Simulation summary

Compound  Symmetry  System  Theory  Remark  Result  observed
MoO₂(CH₃)I* → MoO₂I* + CH₃* on Mo(110)  -  -  harmonic transition-state theory on r²SCAN+rVV10//rev-vdW-DF2  the same calculation in rev-vdW-DF2 missed its lab check on barriers; a bond is so stretched that an adsorbate may be little more than its pieces; the barrier may be too low, as DFT didn't follow the whole path  log10 of the backward rate constant in s⁻¹ (300 °C, per site at unit coverages) 4.8  -
low quartz (SiO₂)  -  Oᵢ–Zr_Si, Q = +2, S = 1, ~C1  HSE06  such values missed their lab check; not corrected for spin contamination  zero-field splitting D (spin-spin part only) 59285 MHz; size of the zero-field splitting E (spin-spin part only) 274 MHz  -
otherwise hydrogen-terminated 4H-SiC(0001) surface  -  reaction SiH3* + H* → SiH2* + H2(g) (elimination from an adsorbed fragment; the group's H leaves with the other site's H, and its Si atom bonds to that site) at two neighbouring top atoms (Si-SiH3 and Si-H), 0.98 nm² supercell  HSE06-D3(BJ)//r²SCAN+rVV10 with a ωB97M-V cluster correction  not checked against measurements  activation barrier 3.32 eV; reverse barrier (from the adsorbed products) 1.72 eV  -
La₂Ir₇  No. 166  r²SCAN geometry  LAK + Boltzmann transport with a constant mean free path  the same calculation in r2SCAN missed its lab check  ordinary weak-field Hall coefficient at 295 K (negative if electron-like) (field along a) 2.05 ×10⁻¹⁰ m³/C; ordinary weak-field Hall coefficient at 295 K (negative if electron-like) (field along c) 2.24 ×10⁻¹⁰ m³/C; ordinary weak-field Hall coefficient at 295 K (negative if electron-like) (averaged over directions) 2.11 ×10⁻¹⁰ m³/C  -
thermal ALD of RuSi on Ru/Si-terminated CsCl-type RuSi(110) from Ru(EtCp)2, then SiHCl3, then H2  -  doses: 10 Pa for 2 s then 100 Pa for 10 s then 100 Pa for 10 s, with 5 s purges  a mean-field microkinetic model on r²SCAN+rVV10//rev-vdW-DF2 (worse than guessing on published processes)  this model missed its lab check; growth from the precursor alone may be false; the model has no sink for the precursor's carbon, so any that stays limits growth; some by-products' volatility is assumed; no growth of RuSi, with solid SiC favoured; that may be false, as this functional puts deposition too far uphill  net Ru growth per cycle (200 °C) 0.00 atoms/nm²; net Si growth per cycle (200 °C) 0.00 atoms/nm²; net Ru growth per cycle (300 °C) 0.00 atoms/nm²; net Si growth per cycle (300 °C) 0.00 atoms/nm²  -
amorphous InGaZnO4  -  O atom (bonded to 1 In and 2 Ga; 2.98 Å from the defect) at an O vacancy (charge +2; the missing O was bonded to 1 In, 1 Ga and 2 Zn; nearest metals Zn at 2.2 Å, Zn at 2.4 Å, In at 2.4 Å, Ga at 3.0 Å and In at 3.6 Å)  r2SCAN  not checked against measurements; a learned potential made the glass; includes a lasting rearrangement of the glass; without the cell's charged background, about 0.2 eV higher per unit of positive charge; with the core hole its sign may differ  initial-state O 1s binding-energy shift (relative to its element's mean in the defect-free film) 0.34 eV; initial-state O 1s binding-energy shift (relative to the same atom without the defect) 0.09 eV  -
vacancy-compensated Sr-doped Pca2₁ HfO₂, Sr on 9.38% of cation sites and vacancies on 4.69% of O sites  -  fully relaxed, single Hf₂₉Sr₃O₆₁ SQS  r2SCAN  not checked against measurements; the polar phase is strongly distorted  mean optical permittivity 4.52  -
the reaction cyclo[C(CH2CH3)(Si)CHCHCHCH]* → (EtCp)* + Si* on Ni-terminated δ-Ni2Si(100) (axes b < a < c)  -  -  RPBE//rev-vdW-DF2  not checked against measurements; the surface itself rearranges  reaction energy (each species adsorbed separately) 0.00 eV  -
BO_ads → B_ads + O_ads on Al₃Ti(110), Al-terminated  -  -  optB88-vdW//rev-vdW-DF2  not checked against measurements; the surface itself rearranges  reaction energy (each species adsorbed separately) 0.18 eV  -
freestanding ZrO₂ membrane with (111) faces and 8 cation layers, derived from the polar oIII polymorph (Pca2_1)  -  polar c axis, OH⁻ groups added to the positive face and H⁺ ions to the negative face, 1 of each per 46 Å² surface cell  one-shot HSE06 on r²SCAN+rVV10 orbitals and geometries  this method missed its lab check; sensitive to the arrangement of H; the k-mesh can miss a band edge  ionisation energy (from the bulk band edge, polarization's positive face) 7.67 eV; ionisation energy (from the bulk band edge, polarization's negative face) 7.13 eV  -
Mg-substituted rutile TiO₂ (8-f.u. supercell, 1 Mg_Ti, 1 oxygen vacancy)  -  pseudomorphic (110) film on MoO₂, lowest-energy arrangement identified, space group P1, parent rutile axes, a ≤ b  PBEsol on r²SCAN+rVV10 geometries  not checked against measurements; for one orientation of the dopants  mean Born effective charge of O along a -2.47 e; mean Born effective charge of O along b -2.46 e; mean Born effective charge of O along c -3.09 e  -
pristine m-HfO₂(1̄11)  -  ordered monolayer of the amine C12H27N (R-NH2 → RNH2*, R = dodecyl), packing density 4.58 molecules/nm², 2 per supercell  optB88-vdW on rev-vdW-DF2 geometries  this kind of calculation missed its lab check; such changes were mostly too negative  change in work function on coating (the step in the vacuum level, with no band bending) -2.73 eV  -
the reaction TiCpCl2* → TiCl2* + (Cp)* on Si-terminated C49-TiSi2(021) (axes a < c < b)  -  -  harmonic transition-state theory on r²SCAN+rVV10//rev-vdW-DF2  the same calculation in rev-vdW-DF2 missed its lab check on barriers; the surface itself rearranges; a much lower path may exist; DFT didn't follow the whole path  log10 of the forward rate constant in s⁻¹ (200 °C) -7.6; log10 of the forward rate constant in s⁻¹ (300 °C) -3.9; log10 of the forward rate constant in s⁻¹ (400 °C) -1.3  -
Cu in place of one Si atom in the top plane of the Si-terminated MnP-type RhSi(011) surface  -  shortest axis b, longest axis c  r²SCAN+rVV10 on rescaled rev-vdW-DF2 geometries  the same calculation in rev-vdW-DF2 missed its lab check on pure metals  substitution energy (Cu taken from solid Cu, Si returned to solid Si) 2.00 eV; segregation energy (from the like site 4.2 Å deep, negative if this site is favored) -0.58 eV  -
single Ru adatom on the W(110) surface whose outermost layer is one-quarter In  -  -  transition-state theory on PBEsol with r²SCAN+rVV10's prefactor  not checked against measurements; the added element's arrangement is assumed  rate per path of hopping in the easiest direction (25 °C) 1.9e-19 s⁻¹; rate per path of hopping in the easiest direction (100 °C) 3.5e-13 s⁻¹; rate per path of hopping in the easiest direction (250 °C) 4.7e-06 s⁻¹; rate per path of hopping in the easiest direction (400 °C) 0.042 s⁻¹  -
gas-phase reaction ZrCl4 + H2O → ZrCl3(OH) + HCl  -  -  transition-state theory on ωB97M(2)//PBE0-D3(BJ)  not checked against measurements; the barrier from the reactants' complex may be much higher  log10 of the rate per molecule in s⁻¹ under 100 Pa of the co-reactant (200 °C) 1.5; log10 of the rate per molecule in s⁻¹ under 100 Pa of the co-reactant (300 °C) 1.8; log10 of the rate per molecule in s⁻¹ under 100 Pa of the co-reactant (400 °C) 2.1  -
wurtzite GaN co-doped with Zn (16.7% of cation sites) and Ge (16.7% of cation sites)  -  fully relaxed, single Ga₃₂Zn₈Ge₈N₄₈ SQS, single domain  r2SCAN  not checked against measurements  piezoelectric constant e33 0.64 C/m²; piezoelectric constant e31 -0.38 C/m²; piezoelectric constant e15 -0.26 C/m²; piezoelectric constant e31,f of a clamped film -0.54 C/m²  -
rock-salt AgF  Fm-3m  -  r2SCAN  the lattice has imaginary phonons at 295 K in one or more functionals  lattice constant a 4.920 Å  a = 4.92 Å (rocksalt, 298 K)
amorphous ternary oxide containing indium and gallium in a mole ratio of 3 to 1  -  In atom (with a share of the trapped electrons; neighbours O at 2.12, 2.12, 2.20 and 2.30 Å; nearest metal In at 2.84 Å; 4.92 Å from the defect) at interstitial H (charge -1; as a hydroxyl; nearest metals In at 2.6 Å, In at 2.7 Å, In at 2.8 Å, In at 2.9 Å and In at 3.1 Å)  r2SCAN  a learned potential made the glass; it may ionize in a larger cell; metals trap two of the electrons, and in HSE06 such forms are almost never as stable as charge +1  gain of s electrons in the atom's sphere (relative to the same atom without the defect) 0.10  -
isolated neutral H–Si diatomic system  -  lowest-energy state found, zero impact parameter, as a function of c.m. collision energy  scalar-relativistic Hartree-Fock  not checked against measurements  distance of closest approach (at 1 eV) 1.071 Å; distance of closest approach (at 3 eV) 0.993 Å; distance of closest approach (at 10 eV) 0.837 Å; distance of closest approach (at 30 eV) 0.637 Å; distance of closest approach (at 100 eV) 0.3855 Å; distance of closest approach (at 300 eV) 0.2199 Å  -
dissociation of adsorbed CH₃NHCH₂CH₂N(CH₃)CH₃ into CH₃N(CH₃)CH₂CH₂NCH₃* and H* on Si-terminated CoSi₂(111)  -  -  harmonic transition-state theory on r²SCAN+rVV10//rev-vdW-DF2  the same calculation in rev-vdW-DF2 missed its lab check on barriers  log10 of the forward rate constant in s⁻¹ (200 °C) 6.8; log10 of the forward rate constant in s⁻¹ (300 °C) 8.0; log10 of the forward rate constant in s⁻¹ (400 °C) 8.8; log10 of the backward rate constant in s⁻¹ (300 °C, per site at unit coverages) 4.1; log10 of the reaction probability per collision from the gas (300 °C) 0.0  -
AlN  No. 186  ordered Cd-for-Al substitution (1 per 8 Al sites), wurtzite-type, uncharged Al₇CdN₈ cell in space group P3m1, [0001] tensile loading with all other stresses relaxed to zero  r2SCAN  not checked against measurements; earlier instabilities weren't tested  change in the ideal tensile strength from the pure host's -21.2 %  -
diamond cubic Si  No. 227  Cᵢ–As_Si, charge 0, spin 1/2, about Cs symmetry, nucleus: Si with 4 Si at 2.32 to 2.36 Å, 3.32 Å from the atom with the most spin, mean of 2 alike  DD-PBE0 on HSE06 geometries  sensitive to the k-mesh  net spin on the atom (in its Voronoi cell) 0.035 electrons  -
product complex of the gas-phase protolysis Ru(EtCp)(dmpd) + HCl → Ru(EtCp)Cl + Hdmpd  -  singlet; Hdmpd: 2,4-dimethyl-1,3-pentadiene, dmpd: 2,4-dimethylpentadienyl  r²SCAN-D4//ωB97X-D3(BJ)  not checked against measurements  enthalpy at 298 K relative to the separated reactants -69.7 kJ/mol  -